Calculated properties

According to transition-state theory on RPBE//r²SCAN+rVV10, the etch step (*Si)(*SiH)2SiCl + HCl(g) → (*SiH)2SiCl2 + *SiH (HCl breaking the Si-Si back bond) on H-terminated Si(110) (one H per surface Si atom) (computational cell spanning 1.25 nm² in the surface plane) (remark: r2SCAN+rVV10 missed its lab check on barriers) has a log10 of the forward rate per vacant site (s⁻¹) from the gas at a reactant partial pressure of 1 Torr and 25 °C of -37.7, a log10 of the forward rate per vacant site (s⁻¹) from the gas at a reactant partial pressure of 1 Torr and 250 °C of -19.9 and a log10 of the forward rate per vacant site (s⁻¹) from the gas at a reactant partial pressure of 1 Torr and 600 °C of -10.4.

According to r²SCAN + a wind-force scattering model, a single Au self-diffusion hop by the vacancy mechanism in gold dialuminide in Fm$\bar{3}$m (jump distance 4.25 Å, fractional displacement (0, 0.5, 0.5)) (remark: this method missed its lab check) has an electron-wind parameter K = ρZ_wind for I ∥ jump vector, counted negative when the wind drives the atom along the electron flow of -259 uOhm cm.

At the r²SCAN + one-dimensional multiphonon theory with HSE06 coupling level, interstitial O in InGaZnO4 in P2/m (with its cations ordered, net spin 1 μB at charge -1 and 0 μB at charge -2) (remark: one charge is never the lowest (negative U); from an extrapolated curve; other routes probably dominate; such values missed their lab check badly, and real capture can be far faster) shows a direct multiphonon hole capture cross-section at room temperature, charge state -2 of 2.2e-15 cm².

At the DFT-HSE06 level, a Ti-for-Si substitution in beta-trisilicon tetranitride in P6$_{3}$/m (charge -1, spin 1/2, about Cs symmetry, nucleus: Ti with 4 N at 1.93 to 1.99 Å, part of the defect and with the most spin) (remark: not checked against measurements) shows a ⁴⁷Ti quadrupolar coupling constant of 35.6 MHz and an electric field gradient asymmetry parameter of 0.79.

According to PBEsol on r²SCAN+rVV10 geometries, Si-doped rutile TiO$_{2}$ (2 Si replacing Ti in 8 formula units) (SG Cm, 1 SQS cell, unstressed, ideal-rutile axes a ≤ b) (remark: this method missed its lab check) has a high-frequency dielectric constant along a of 6.17, a clamped-ion permittivity along the b axis of 6.17 and an electronic (ion-clamped) permittivity along c of 7.31.

According to r²SCAN ΔSCF on r²SCAN+rVV10 geometries, a C atom (in C2HF3O2; bonded to 2 O and C, and to C of the surface) of reacted CF3COOH (turned into C3H4F3O2 (with CH3 from the slab, on Si)) on trimethylsilylated α-cristobalite SiO$_{2}$(101) (2.4 OSiMe3/nm², 2.4 OH/nm²) (surface coverage 0.61 nm⁻²) (remark: not checked against measurements; one of several forms of this termination; other products may be lower) has a C 1s binding energy minus that of C bonded to 2 O and C in gaseous CF$_{3}$COOH of -2.78 eV, an initial-state contribution to the C 1s core-level shift relative to C bonded to 2 O and C in gas-phase CF$_{3}$COOH of -1.25 eV and a C 1s final-state shift vs. C with 2 O and one C as nearest neighbors in CF$_{3}$COOH vapor of -1.53 eV.

At the RPBE//rev-vdW-DF2 level, 1,3-CHD/Ru(10$\bar{1}$1) (chd: 1,3-cyclohexadiene) (remark: the same calculation in rev-vdW-DF2 missed its lab check; some starts fell apart, so it may be short-lived) shows an adsorption energy (negative values indicate binding) of -0.89 eV and a ΔE$_{form}$ (ref. CH$_{4}$(g) and H$_{2}$(g)) of 6.37 eV.

According to DFT-r2SCAN, an O atom (bonded to 3 In and 1 Zn; 3.41 Å from the defect) at an O vacancy (charge +2; the missing O was bonded to 4 In; nearest metals In at 1.8 Å, In at 2.3 Å, In at 2.7 Å, In at 2.7 Å and In at 3.4 Å) in amorphous ternary oxide containing indium and zinc in a mole ratio of 1 to 1 (remark: such values missed their lab check; a learned potential made the glass; the structure isn't a minimum in HSE06; includes a lasting rearrangement of the glass) has a ¹⁷O NMR quadrupolar coupling parameter C_Q of -4.24 MHz and a quadrupolar asymmetry parameter η$_{Q}$ of 0.55.

According to rev-vdW-DF2 on r²SCAN+rVV10 geometries, one Ni atom on defect-free freestanding single-layer 1T-PtS$_{2}$ (remark: the same calculation in r2SCAN+rVV10 missed its lab check) has an adsorption energy at the most stable site, relative to the isolated atom (positive = bound) of 3.17 eV.

At the PBEsol + transition-state theory with r²SCAN vibrations level, the Si adatom on Si-terminated fluorite NiSi2(311) (non-reconstructed surface, lowest-γ termination) (remark: the same calculation in r2SCAN missed its lab check on pure metals' adatoms; a lower path may exist; this ideal face wouldn't be stable in equilibrium) shows a decimal logarithm of the defect diffusivity in cm²/s for surface migration along [0$\bar{1}$1] at 300 °C of -9.7.

At the transition-state theory with Eckart tunneling on ωB97M-V//ωB97X-D3(BJ) level, the gas-phase reaction WCl5 + SiF(OSiH3)3 → WCl4F + SiCl(OSiH3)3 (second reactant: a molecular model of a fluoride; surface modeled: silica) (remark: not checked against measurements; strong spin-orbit coupling is left out) shows a log10 of the high-pressure-limit rate constant (cm³ molecule⁻¹ s⁻¹) at 100 °C of -25.8, a log10 of the high-pressure-limit rate constant (cm³ molecule⁻¹ s⁻¹) at 200 °C of -23.7, a log10 of the high-pressure-limit rate constant (cm³ molecule⁻¹ s⁻¹) at 300 °C of -22.4 and a log10 of the high-pressure-limit rate constant (cm³ molecule⁻¹ s⁻¹) at 400 °C of -21.4.

According to r²SCAN+rVV10, polar orthorhombic (Pca21) HfO2 with Sn on 25% of the cation sites (stress-free, one quasi-random Hf24Sn8O64 cell) (remark: not checked against measurements) has an a-axis length of 5.266 Å, a cell parameter b of 5.005 Å and a lattice constant c of 5.058 Å.

At the r²SCAN + Boltzmann transport with a constant mean free path level, CaCoSi in P4/nmm (r2SCAN-optimized geometry) (remark: not checked against measurements; without dispersion, so weakly bound layers or chains may lie too far apart) shows a Δρ$_{⊥}$/ρ$_{0}$ (orbital, averaged over three axes, Bλ = 100 T·nm) of 0.43 %, a Δρ$_{⊥}$/ρ$_{0}$ (orbital, averaged over three axes, Bλ = 1000 T·nm) of 15 %, a longitudinal orbital magnetoresistance Δρ/ρ at Bℓ = 100 T nm, averaged over three axes of 0.12 % and a longitudinal orbital magnetoresistance Δρ/ρ at Bℓ = 1000 T nm, averaged over three axes of 4.2 %.

At the PW6B95-D3(BJ)//ωB97X-D3(BJ) level, the bimolecular gas-phase exchange SnCl$_{4}$ + BH$_{3}$ → SnHCl$_{3}$ + BH$_{2}$Cl (remark: not checked against measurements) shows an enthalpic barrier at 298 K from infinitely separated reactants along the singlet reaction path of -8.4 kJ mol⁻¹.

At the DFT-HSE06 level, the vacancy–H complex ($\mathrm{Vac_{Sn}}$–$\mathrm{H_{i}}$) in rutile tin(IV) oxide (ground-state structure at each charge state q) (remark: not checked against measurements) shows a lowest principal elastic dipole moment at charge -3 and E$_{F}$ = E$_{v}$ (positive sign: defect expands the lattice) of 6.2 eV, a P$_{2}$ (principal elastic dipole components ordered P$_{1}$ ≤ P$_{2}$ ≤ P$_{3}$, positive = expansive), q = -3, E$_{F}$ = E$_{VBM}$ of 11.1 eV and a highest elastic dipole principal value for the defect with charge -3, Fermi level at the top of the valence band (expansion positive) of 12.7 eV.

At the HSE06 on r²SCAN geometries level, a Zn atom (bonded to 4 O; 3.38 Å from the defect) at an O vacancy holding one H (charge -1; as H on metal; the missing O was bonded to 4 Zn; nearest metals Zn at 1.8 Å, Zn at 1.9 Å, Zn at 2.4 Å, Zn at 2.6 Å and Zn at 3.2 Å) in amorphous ternary oxide containing indium and zinc in a mole ratio of 1 to 5 (remark: such values missed their lab check; a learned potential made the glass; it may ionize in a larger cell; metals trap two of the electrons, and in HSE06 such forms are almost never as stable as charge +1) shows an electric quadrupole interaction constant C_Q(⁶⁷Zn) of -17.8 MHz.

According to r²SCAN-D4//ωB97X-D3(BJ), gaseous AlMe(dmae) (name: (2-dimethylaminoethoxo)(methyl)aluminium) (remark: not checked against measurements) has a VIE of 6.10 eV, an adiabatic ionisation energy of 5.01 eV, an electron affinity at the fixed neutral geometry of -0.12 eV, an adiabatic electron affinity EA_ad of 0.22 eV and a vertical photodetachment energy of the anion of 0.59 eV.

According to HISS, a Ru-for-Hf substitution in monoclinic hafnium(IV) oxide in P2$_{1}$/c (total magnetic moment 2 μB for q = +2 and 3 μB for q = +1) has a mass-weighted displacement ΔQ between charge states +2 and +1 of 4.27 amu^½ Å and a maximum atomic displacement between charge states +2 and +1 of 0.45 Å.

At the ωB97M-V//ωB97X-D3(BJ) level, the gas-phase dissociative ionization e⁻ + styrene → C8H7⁺ (SMILES [CH]=Cc1ccccc1) (rearranged) + H + 2 e⁻ shows a thermochemical threshold E$_{th}$(0 K) of 10.99 eV.

At the r²SCAN + Boltzmann transport with a constant relaxation time level, SrCd$_{2}$ in Imma (r2SCAN-relaxed structure, a < b < c) (remark: this method missed its lab check on Hall coefficients for a constant mean free path) shows a low-field Hall coefficient R$_{0}$ for H ∥ a at T = 295 K of -2.64 ×10⁻¹⁰ m³/C, an ordinary Hall coefficient for B ∥ b and ω$_{cτ}$ ≪ 1 at 295 K (R$_{H}$ < 0 for electrons) of 6.96 ×10⁻¹⁰ m³/C, a low-field ordinary Hall coefficient R$_{H}$ at 295 K for B ∥ c of 2.31 ×10⁻¹⁰ m³/C and a low-field ordinary Hall constant at 295 K, averaged over field directions (positive if hole-like) of 2.21 ×10⁻¹⁰ m³/C.

At the ωB97M-V//ωB97X-D3(BJ) level, the gas-phase electron–AlCl(NiPr2) collision process yielding the Al(NiPr2)⁺ fragment ion, a neutral Cl atom and 2 free electrons (remark: not checked against measurements) shows a thermochemical threshold E$_{th}$(0 K) of 10.66 eV.

At the DFT-r2SCAN level, an O atom (bonded to 1 Ga and 2 Zn; to 1 In, 1 Ga and 2 Zn without the defect; 1.90 Å from the defect) at an O vacancy holding one H (charge -1; as H on metal; the missing O was bonded to 2 Ga and 1 Zn; nearest metals Zn at 1.2 Å, Ga at 1.8 Å, Ga at 2.2 Å, Zn at 3.1 Å and Zn at 3.6 Å) in amorphous In-Ga-Zn-O (In:Ga:Zn = 1:3:2) (remark: such values missed their lab check; a learned potential made the glass; metals trap two of the electrons, and in HSE06 such forms are almost never as stable as charge +1; includes a lasting rearrangement of the glass) shows a ¹⁷O NMR quadrupolar coupling parameter C_Q of 4.61 MHz and a quadrupolar asymmetry parameter η$_{Q}$ of 0.50.

According to rev-vdW-DF2//r²SCAN+rVV10, the reaction Ru(tmm)(CO)3 → Ru(tmm)(CO)2* + CO* (Ru(tmm)(CO)3 = tricarbonyl(trimethylenemethane)ruthenium) at a full inhibitor layer of pivalic acid (bound by tBuCOOH → C5H9O2* + ½ H2; 3.9 per nm²) on bare TiN(100) (1.78 nm² cell) (remark: not checked against measurements; from a constrained structure, not a true saddle; its electronic state is in doubt; the reference layer relaxed to a lower form) has an energy barrier with respect to the adsorbed state of 6.19 eV.

According to r²SCAN+rVV10, one Ni atom on unsupported 1H-MoS$_{2}$ monolayer at 2% biaxial tensile strain with a closest pair of S vacancies split between the two faces (remark: not checked against measurements; the top is a crossing of two electronic states) has a penetration barrier through the sheet from the landing site of 1.21 eV.

According to HSE06-D3(BJ)//r²SCAN+rVV10, the ligand transfer F* + Hhfac → hfac* + HF, which hands hfac to a top Zn atom (originally bonded to 5 F) on ZnF$_{2}$ (110) (simulation cell with a 1.65 nm² cross-section parallel to the surface) (remark: not checked against measurements) has an adsorption energy before reaction (negative if bound) of -1.05 eV and a reaction energy from the separated reactants to the separated products, in the surface's lowest form found of -0.39 eV.

According to optB88-vdW//rev-vdW-DF2, the bond-breaking step that turns adsorbed CH$_{3}$N(CH$_{2}$)CH$_{3}$ into adsorbed CH$_{3}$N(CH)CH$_{3}$ plus hydrogen adatom on Al/Co-terminated CoAl(110) (remark: the same calculation in rev-vdW-DF2 missed its lab check) has a forward barrier E$_{a}$,fwd, referenced to the adsorbed reactant of 0.26 eV.

According to ωB97M-V//ωB97X-D3(BJ), the gas-phase dissociative electron attachment e⁻ + GeCl2(NEtMe) → GeCl2⁻ + NEtMe (remark: not checked against measurements) has a thermochemical threshold E$_{th}$(0 K) of -0.30 eV.

At the CCSD(T)//ωB97X-D3(BJ) level, the gas-phase dissociative electron attachment e⁻ + SiMeEt → SiMe⁻ + C2H5 (remark: not checked against measurements) shows a thermochemical threshold E$_{th}$(0 K) of 2.15 eV.

At the harmonic transition-state theory on RPBE//rev-vdW-DF2 level, the reaction Si2H6* → SiH3SiH2* + H* on Mo(110) precovered with 1.7 (CH3)3CN per nm² (1.75 nm² cell) (remark: the saddle is mainly another motion than the bond's breaking) shows a log₁₀(k_−1/s⁻¹), reverse step, per site with θ = 1 for each reacting adsorbate, T = 300 °C of -13.2 and a base-10 logarithm of the reaction probability per incident gas molecule at 300 °C, if not blocked by the layer of -9.1.

At the DFT-PBEsol level, Rh self-diffusion along the Σ7 (321)[-111] symmetric tilt grain boundary in fcc Rh (remark: the same calculation in r2SCAN missed its lab check) shows an E$_{m}$(V_Rh) along [$\bar{1}$11] of 0.57 eV, an E$_{m}$(V_Rh) along [1$\bar{4}$5] of 0.91 eV, an E$_{m}$^SIA along [$\bar{1}$11] for Rh of 0.90 eV and an E$_{m}$^SIA along [1$\bar{4}$5] for Rh of 1.24 eV.

According to LAK on r²SCAN geometries, a Zn atom (bonded to 4 O; 2.40 Å from the defect) at interstitial H (charge -1; as a hydroxyl; nearest metals Zn at 2.4 Å, Zn at 2.6 Å, In at 2.7 Å, In at 2.7 Å and Zn at 2.8 Å) in amorphous In-Ga-Zn-O (In:Ga:Zn = 2:1:3) (remark: such values missed their lab check; a learned potential made the glass; it may ionize in a larger cell; metals trap two of the electrons, and in HSE06 such forms are almost never as stable as charge +1; includes a lasting rearrangement of the glass) has an electric quadrupole interaction constant C_Q(⁶⁷Zn) of 21.4 MHz.

According to PBE0-D4//rev-vdW-DF2, solid Ga(C$_{6}$H$_{15}$N)Br$_{3}$ (SMILES of C$_{6}$H$_{15}$N: CCN(CC)CC) (molecular crystal, space group Pna21, 4 formula units per primitive cell, hypothetical packing copied from the Al analogue, an ordered model of a disordered crystal) (remark: the same calculation in rev-vdW-DF2 missed its lab check on differences between like compounds) has a static energy of sublimation ΔE$_{sub}$, phonons and molecular vibrations excluded of 110.1 kJ mol⁻¹, a ΔH$_{sub}$(298 K) estimated as ΔE$_{static}$ − 2RT of 105.2 kJ mol⁻¹ and a ΔE$_{disp}$ (D4 part of the static sublimation energy) of 95.6 kJ mol⁻¹.